crystal	space group	theory	remark	result
tetragonal GaPd2SiSr	P4/nmm	GGA-PBEsol	-	lowest q = 0 optical phonon frequency ν_opt (minus sign if imaginary) 70.57 1/cm
Mg4IrRhGe2	P-6m2	PET-OMat-S (machine-learned potential)	-	lowest q = 0 optical phonon frequency ν_opt (minus sign if imaginary) 79.01 1/cm
BaMnFeP2	I-4m2	GGA-PBEsol	-	lowest q = 0 optical phonon frequency ν_opt (minus sign if imaginary) 105.1 1/cm
cubic PSr2	Fd-3m	GGA-PBEsol	-	lowest q = 0 optical phonon frequency ν_opt (minus sign if imaginary) 56.95 1/cm
trigonal BaIO6Rh	P312	GGA-PBEsol	-	lowest q = 0 optical phonon frequency ν_opt (minus sign if imaginary) 92.28 1/cm; mean clamped-ion dielectric constant 5.642; long-wavelength refractive index n∞ averaged over polarisation directions 2.375
hexagonal Ge2Mg4PdPt	P-6m2	GGA-PBEsol	-	lowest q = 0 optical phonon frequency ν_opt (minus sign if imaginary) 70.32 1/cm
tetragonal La5NS4	I4/mmm	GGA-PBEsol	-	lowest q = 0 optical phonon frequency ν_opt (minus sign if imaginary) 39.18 1/cm
Ca3AgGa3Sn2	P-62m	MACE-MPA-0 (machine-learned potential)	-	lowest q = 0 optical phonon frequency ν_opt (minus sign if imaginary) 45.98 1/cm
tetragonal Pd7Si2Y	I4/mmm	GGA-PBEsol	-	lowest q = 0 optical phonon frequency ν_opt (minus sign if imaginary) 70.41 1/cm
BeZn2SSe2	Imm2	MACE-MPA-0 (machine-learned potential)	-	lowest q = 0 optical phonon frequency ν_opt (minus sign if imaginary) 66.41 1/cm
hexagonal Al3NiTa2	P6_3/mmc	EAM (force field)	doubtful: it relaxed to a cell whose proportions differ from the given one's by over 8%	lowest q = 0 optical phonon frequency ν_opt (minus sign if imaginary) -63.59 1/cm
rhombohedral GeNiO3	R-3	PET-OMat-S (machine-learned potential)	-	lowest q = 0 optical phonon frequency ν_opt (minus sign if imaginary) 165.2 1/cm